First-principles data

compound; symmetry; system; functional; valence band maximum below the vacuum level [eV]
rock salt CsF; -; (110) facet, film 6.3 angstroms in thickness; PBEsol; 5.04
SnSiO4; No. 113; (100) facet, film 8.9 angstroms in thickness; PBE+D3; 7.46